[DFT (PBEsol)] ordered Sn0.5Si0.5C3 in I-4: enthalpy of formation = 0.72 eV atom⁻¹